First-principles data

α-cristobalite SiO2(101) surface with 4.9 single silanol groups per nm², band of the O-H stretch of weakly hydrogen-bonded OH bonded to Si (the lower in wavenumber of 2 such; one mode per cell) at the reacting site before the step O-H* + Ru(EtCp)(dmpd) → O-Ru(EtCp)* + Hdmpd (dmpd = 2,4-dimethylpentadienyl), simulation cell of 1.6 nm² / r2SCAN+rVV10 (remark: such values missed their lab check in r2SCAN+rVV10; rough for a hydrogen-bonded group) / anharmonic wavenumber (Morse estimate) 3500 cm-1